First-principles data

1. OSiMe3- and OH-terminated amorphous SiO₂ (2.1 and 2.1 per nm², respectively), B atom (in BCl2; bonded to 2 Cl, and to C of the surface) of reacted BCl3 (split into CH3BCl2 (with CH3 from the slab, with no bond to the surface) and Cl (on Si)), 0.69 nm⁻² coverage: PBEsol ΔSCF on r2SCAN+rVV10 geometries (remark: its lab check passed, but had no case like this; one small patch, and a learned potential made the glass; the surface is metastable, as it has a lower form; other products may be lower) EB(B 1s) (adsorbate-free surface E_vac = 0, calibrated to one experimental line) 197.50 eV
2. uncovered (111) face of copper, B atom (in B2H5; bonded to 3 H and B, and to 3 Cu of the surface) of the adsorbed product of the step B2H6 → H* + B2H5* (B2H6 dissociates at its B-H bond), 1.14 nm⁻² coverage: PBEsol ΔSCF on r2SCAN+rVV10 geometries (remark: its lab check passed, but had no case like this; the product may have lower forms) B 1s BE (vs. EF, one-point calibration to experiment) 189.85 eV
3. HfO₂/SiO₂ on (001) Si₀.₇₅Ge₀.₂₅ coherently strained to silicon, added B atom (bonded to 1 O at 1.33 Å and 2 Ge at 2.07 to 2.08 Å; 0.9 Å into the Si0.75Ge0.25 from the Si0.75Ge0.25/SiO2 interface at the channel's lower face) at a Si dangling bond (backed by two Ge and one O) with B in place of the Si (charge 0; 0.9 Å into the Si0.75Ge0.25 from the Si0.75Ge0.25/SiO2 interface at the channel's lower face) in a stack: HSE06 ΔSCF (remark: atoms' shifts narrowly missed their lab check; one small model of the interface; the alloy is an ordered stand-in) B 1s BE referenced to the Si₀.₇₅Ge₀.₂₅ VBM (calibrated to a single experimental peak) 189.93 eV